Computed values

At the r²SCAN ΔSCF level, F on O's site next to Mg on In's site in bixbyite In2O3 [Ia-3] (charge 0, on the In site with 6 O at 2.18 Å, atom: F with 1 Mg at 2.17 Å, 3 In at 2.23 to 2.40 Å and 3 O at 2.71 to 2.78 Å, part of the defect) (remark: such values missed their lab check, which had only other elements) shows a F 1s XPS chemical shift vs. F on the O site (q = +1) of -0.54 eV, an initial-state contribution to the F 1s core-level shift relative to substitutional F on the O site in charge state +1 of -0.69 eV and a final-state component of the F 1s CLS (vs. F_O with q = +1) of 0.15 eV.
At the harmonic transition-state theory on r²SCAN+rVV10//rev-vdW-DF2 level, the reaction CH2NH2* → CHNH2* + H* on Al-terminated θ-CuAl2(001) (remark: the same calculation in rev-vdW-DF2 missed its lab check on barriers) shows a log10 of the rate constant of the forward reaction in s⁻¹ at 200 °C of -0.2, a log10 of the rate constant of the forward reaction in s⁻¹ at 300 °C of 2.1, a log10 of the rate constant of the forward reaction in s⁻¹ at 400 °C of 3.7 and a log10(k_rev/s⁻¹) at 300 °C, per site at unit coverages of -0.4.
According to DFT (r2SCAN), polar orthorhombic (Pca21) HfO2 with N on 1.56% of the anion sites and F on 1.56% of the anion sites (unstrained Hf32O62NF supercell) (remark: not checked against measurements) has a unit-cell parameter a of 5.248 Å, a b-axis lattice parameter of 5.034 Å and a c-axis lattice parameter of 5.067 Å.
According to hybrid DFT (HSE06), near-interfacial oxygen vacancy in the Al2O3/Al0.25Ga0.75N(0001) system (Al2O3/Al0.25Ga0.75N interface #2 (N-polar, (000-1)), 2.9 Å on the amorphous Al2O3 side, bonded to 3 Al) (remark: one site in one model; a metastable level; this method missed its lab check) has a vertical charge transition level above the Al0.25Ga0.75N VBM (charge +1 → 0) of 2.93 eV, a relaxation energy after the vertical transition from charge +1 to 0 of 1.36 eV, a vertical charge transition level above the Al0.25Ga0.75N VBM (charge 0 → +1) of 0.29 eV, a relaxation energy after the vertical transition from charge 0 to +1 of 1.28 eV and a mass-weighted atomic displacement on charge capture or emission, ΔQ (+1/0) of 1.8 amu^½ Å.
According to RPBE//r²SCAN+rVV10, the reaction Co(NMe3)2* + 2 Cl* → Co vacancy + CoCl2(NMe3)2(g) at a top Co atom (originally bonded to 5 Cl) on CoCl2(10-14) (1.49 nm² cell) (remark: not checked against measurements) has an energy cost of releasing the etch product from the surface into the gas phase of -0.89 eV.
According to HSE06 on r²SCAN geometries, a Ga atom (bonded to 5 O at 1.88 to 1.97 Å) in amorphous oxide of Ga and Zn in the atomic ratio 5:1 (quenched structure 1, no defects) (remark: such values missed their lab check; a learned potential made the glass) has a C_Q(⁷¹Ga) of 11.7 MHz.
At the PBEsol ΔSCF on r²SCAN+rVV10 geometries level, a C atom (bonded to H, 2 C and Hf, and to Ru of the surface; one of 5 alike) of intact adsorbed HfCp2Me2 on bare Ru(0001) (coverage 0.99 per nm²) (remark: its lab check passed, but had no case like this; at best metastable, as a reacted form is lower) shows a BE(C 1s) relative to the Fermi edge with single-line experimental calibration of 284.84 eV.
According to harmonic transition-state theory on r²SCAN+rVV10//rev-vdW-DF2, the reaction Si3H8* + F* → SiH3SiH2SiH2* + HF* on Si-terminated C49-TiSi2(021) (axes a < c < b) (remark: the same calculation in rev-vdW-DF2 missed its lab check on barriers; the surface itself rearranges; a lower path, on which other bonds change too, may exist; a much lower path may exist) has a log10(k_rev/s⁻¹) at 300 °C, per site at unit coverages of -1.1.
According to transition-state theory on r²SCAN+rVV10, one HF molecule in hydrogenated amorphous silicon carbide (a-SiC:H, 42 at.% H, Si40C44H60 cell) (single-cell bottleneck, ring: 12 Si + 12 C, centre to nearest atom of unperturbed glass: 1.52 Å, shortest contact: H–H 1.15 Å) (remark: not checked against measurements; the glass is a bond-switching model; may hold only below about 10^4 Pa; uncertain by an order of magnitude or more; a real film may be far more permeable) has a decimal logarithm of the permeability P (mol m⁻¹ s⁻¹ Pa⁻¹) of that simulation cell in the dilute-gas limit at 25 °C of -28.0.
At the RPBE//r²SCAN+rVV10 level, the ligand transfer F* + AlCl(CH3)2 → CH3* + AlFCl(CH3), which hands CH3 to a top Hf atom (originally bonded to 5 F and 3 O; already with 2 CH3 in place of as many F) on F-terminated m-HfO2(-111) (18.3 F nm⁻²) (periodic surface cell, 1.31 nm² in area) (remark: not checked against measurements; the starting surface has a lower form; the surface is metastable, as it has a lower form) shows an adsorption energy E_ads prior to reaction, with negative values for exothermic adsorption of 0.06 eV.
According to DFT (r2SCAN), planar-constrained hexagonal h-AlN with 4.17% of the cations replaced by Zn and 4.17% by Si (unstressed, disorder represented by a single Al44Zn2Si2N48 quasirandom cell) (remark: not checked against measurements) has a total energy difference with respect to the wurtzite phase of 259.2 meV per formula unit.
According to r²SCAN+rVV10, an unsupported (001) slab of rutile TiO2 (space group P42/mnm) containing 12 cation layers (bare surfaces) (remark: not checked against measurements) has a mean cation–anion bond length in cation layer 1 (numbered from the surface, average of the two faces) of 1.820 Å, a mean cation–anion bond length in cation layer 2 (numbered from the surface, average of the two faces) of 1.927 Å, a mean cation–anion bond length in cation layer 3 (numbered from the surface, average of the two faces) of 1.922 Å, a mean cation–anion bond length in cation layer 4 (numbered from the surface, average of the two faces) of 1.939 Å, a mean cation–anion bond length in cation layer 5 (numbered from the surface, average of the two faces) of 1.938 Å and a mean cation–anion bond length in cation layer 6 (numbered from the surface, average of the two faces) of 1.942 Å.
According to ωB97M-V//ωB97X-D3(BJ), the gas-phase dissociative ionization e⁻ + iPrNH2 → (CH3)2CNH2⁺ + H + 2 e⁻ (parent molecule: isopropylamine) has a 0 K thermochemical threshold energy of 9.00 eV.
At the DFT (r2SCAN) level, an O atom (bonded to 1 In and 2 Ga; to 2 In and 2 Ga without the defect; 2.82 Å from the defect) at an O vacancy holding one H (charge -1; as H on metal; the missing O was bonded to 3 In and 1 Zn; nearest metals Zn at 1.6 Å, In at 2.0 Å, In at 2.3 Å, In at 2.5 Å and Ga at 3.6 Å) in amorphous InGaZnO4 (remark: not checked against measurements; a learned potential made the glass; metals trap two of the electrons, and in HSE06 such forms are almost never as stable as charge +1; without the cell's charged background, about 0.2 eV higher per unit of positive charge; with the core hole its sign may differ) shows an initial-state O 1s core-level binding energy shift relative to the O average in the defect-free film of -0.09 eV and an O 1s binding energy shift in the initial-state approximation, relative to the same atom without the defect of -0.23 eV.
According to optB88-vdW//rev-vdW-DF2, Br atom transfer from adsorbed SiHBr3 to the Si-terminated TaSi2(10-12) surface, leaving SiHBr2* (remark: not checked against measurements) has a ΔE_rxn (species adsorbed separately) of -1.04 eV.
According to RPBE, Y_ad on Si-terminated YSi(110) (CrB prototype) (bulk-terminated, minimum-surface-energy termination) (remark: not checked against measurements; uses lower magnetic states in which it wasn't relaxed; this ideal face wouldn't be stable in equilibrium) has an effective formation energy with chemical potentials set by the stoichiometric bulk crystal at 300 °C of 0.11 eV.
At the r²SCAN+rVV10 level, perovskite SrTiO3 with 1 Sc for Ti and 1 interstitial H in 4 formula units (lowest arrangement found, stress-free, space group P1) (remark: not checked against measurements) shows an effective coordination number of Ti of 5.6, a largest Ti displacement magnitude u_max from ideal positions of 0.20 Å, an average Sc bond length of 2.096 Å, a shortest Sc bond length of 2.058 Å, an effective coordination number of Sc of 6 and a largest Sc displacement magnitude u_max from ideal positions of 0.07 Å.
According to DFT (r2SCAN), an O atom (bonded to 1 In and 2 Zn; to 2 In and 2 Zn without the defect; 1.74 Å from the defect) at an O vacancy (charge +2; the missing O was bonded to 1 In and 3 Zn; nearest metals Zn at 1.7 Å, In at 2.0 Å, Zn at 2.6 Å, Zn at 3.1 Å and Zn at 3.2 Å) in amorphous oxide of In and Zn in the atomic ratio 1:3 (remark: not checked against measurements; a learned potential made the glass; without the cell's charged background, about 0.2 eV higher per unit of positive charge; with the core hole its sign may differ) has an initial-state O 1s core-level binding energy shift relative to the O average in the defect-free film of -0.09 eV and an O 1s binding energy shift in the initial-state approximation, relative to the same atom without the defect of -0.03 eV.
At the RPBE level, N at the coincidence interface of Ru(0001) with Ti(0001) (one solute atom per 1.01 nm², matched at 16:13 surface cells, rotated by 13.9°, Ti strained by 2.2% and 2.2%) (remark: the same calculation in r2SCAN missed its lab check; an idealized interface, with no sites tried inside the Ti; the conductor would break within itself first) shows an effect of solute on work of separation, per solute atom, Rice-Wang (positive = cohesion-enhancing, negative = embrittling), Ru-side fracture surface carrying the solute of 0.52 eV.
According to rev-vdW-DF2, an ordered monolayer of the thiol C11H24S (R-SH → RS* + ½ H2, R = undecyl) on pristine (100) face of TiN (3.2 molecules/nm², 2 per cell) (remark: not checked against measurements) has a SAM formation energy per molecule vs the unfunctionalized surface and gas-phase precursor (negative if exothermic) of -2.00 eV, an areal reaction energy ΔE/A (uncoated surface and gas as reference, ΔE < 0 favorable) of -6.4 eV/nm² and a work function of the bare surface of 3.18 eV.
At the DFT (r2SCAN) level, an H atom (neighbours In at 2.03 Å (which has 5 O), In at 2.12 Å (5 O); nearest O at 2.20 and 2.54 Å) with the most spin in its sphere at interstitial H (charge 0; as H on metal; nearest metals In at 2.0 Å, In at 2.1 Å, Zn at 3.1 Å, In at 3.2 Å and In at 3.5 Å) in amorphous oxide of In and Zn in the atomic ratio 5:1 (remark: a learned potential made the glass; the structure isn't a minimum in HSE06; this form is never the stable one in HSE06) shows an A_iso(¹H) of 840 MHz, a principal ¹H hyperfine coupling constant of least magnitude of 838 MHz, a second-strongest principal hyperfine coupling to the hydrogen-1 nucleus of 840 MHz and a largest-magnitude eigenvalue of the ¹H hyperfine matrix of 842 MHz.
At the r²SCAN+rVV10 level, AlCl3 adsorbed on a full inhibitor layer of (dimethylamino)trimethylsilane (bound by SiMe3(NMe2) + H* → SiC3H9* + C2H7N; 2.8 per nm²) on amorphous SiO2 with 4.1 OH per 100 Å² of surface (1.45 nm² of surface per supercell) (remark: not checked against measurements; one patch of a glass that a learned potential made; the slab has a lower form) shows a molecular ΔE_ads (negative for binding) of -0.84 eV.
At the ωB97X-D3(BJ) level, the post-reaction complex for the gas-phase ligand metathesis AlH(CH3)2 + AlI3 → AlH(CH3)I + Al(CH3)I2 (spin singlet) shows an Al–C distance (bond broken in the reaction) of 4.15 Å, a MBO of the Al–C bond that breaks in the reaction of 0.00, an Al–I distance (bond broken in the reaction) of 4.40 Å, a MBO of the Al–I bond that breaks in the reaction of 0.00, a distance between the Al and I atoms that become bonded in the reaction of 2.46 Å and a Mayer bond order of the Al–I bond formed in the reaction of 1.17.
According to RPBE//r²SCAN+rVV10, the reaction Ga(CH3)* + F* + Al(CH3)3(g) → Ga(CH3)2* + AlF(CH3)2(g) at a top Ga atom (originally bonded to 5 F) on fivefold site of GaF3(01-12) (periodic surface cell, 2.01 nm² in area) (remark: not checked against measurements; a state may be metastable) has a ligand uptake energy (negative = exothermic) of -0.74 eV.
According to r²SCAN on HSE06 geometries, a P_Si-P_Si pair in beta-silicon nitride (charge +1, spin 1/2, about C1 symmetry, nucleus: N with 1 P at 1.69 Å and 2 Si at 1.72 to 1.76 Å, 1.69 Å from the atom with the most spin) (remark: this charge is never the stable one) has a CQ(¹⁴N) of -2.67 MHz and a net spin within the atom's Voronoi cell of 0.098 electrons.
At the ωB97M-V//ωB97X-D3(BJ) level, the reaction BH2Br⁺(g) → BH2⁺(g) + Br(g) (remark: not checked against measurements) shows a dissociation energy D_0 of 2.01 eV.
According to DFT (PBEsol), an isolated Ni adatom on Mo(110) (remark: the same calculation in r2SCAN+rVV10 missed its lab check on metal adatoms) has an adatom binding energy relative to the free atom (negative = bound) of -5.210 eV.
At the harmonic transition-state theory on r²SCAN+rVV10//rev-vdW-DF2 level, the reaction Rh(hfac)(CO)2* → Rh(CO)2* + hfac* on Rh(111) (hfac: hexafluoroacetylacetonate) (remark: the same calculation in rev-vdW-DF2 missed its lab check on barriers; the slab's lower magnetic state isn't used) shows a log10 of the rate constant of the forward reaction in s⁻¹ at 200 °C of 3.7, a log10 of the rate constant of the forward reaction in s⁻¹ at 300 °C of 5.3, a log10 of the rate constant of the forward reaction in s⁻¹ at 400 °C of 6.4, a log10(k_rev/s⁻¹) at 300 °C, per site at unit coverages of 6.1 and a base-10 logarithm of the reactive sticking coefficient at 300 °C of 0.0.
According to ωB97M-V/SMD//B3LYP-D4 with 12 explicit outer waters, the conversion of [TiF(OH)3(H2O)2] to [TiF2(OH)2(H2O)2] in water with uptake of HF and release of H2O (remark: not checked against measurements, and ωB97M-V/SMD's mean absolute error on binding constants is 1.8 log units) has a common logarithm of the reaction equilibrium constant at 25 °C of 8.5 and a ΔrG° at 25 °C of -48.8 kJ mol⁻¹.
At the ωB97M-V//ωB97X-D3(BJ) level, the gas-phase dissociation TiCl3(NHMe)⁺ → TiCl3⁺ + NHMe (remark: not checked against measurements; the ion is at best metastable) shows a dissociation energy D_0 of 3.05 eV.
According to hybrid DFT (HSE06), the point defect N_O in disilicon dinitride oxide (Si2N2O) [Cmc21] (charge 0, spin 1/2, about Cs symmetry, nucleus: N with 2 Si at 1.70 Å, part of the defect and with the most spin) has a smallest-magnitude principal value of the ¹⁴N hyperfine tensor of -11.4 MHz, a principal component of A(¹⁴N) with the second-largest magnitude of -12.7 MHz, a ¹⁴N HFC tensor principal value of greatest magnitude of 102 MHz and a part of the ¹⁴N hyperfine constant a_iso due to core-electron spin polarization of -37.5 MHz.
According to PBEsol on r²SCAN geometries, La on Ta's site in amorphous Ta50Si20N30 (mean over sites) (remark: not checked against measurements; a learned potential made the glass; only 2 sites gave a value; sites were chosen for an easy hop of the host's atom) has an energy gained on bringing a Ta vacancy from far away to a neighbouring site of 1.36 eV.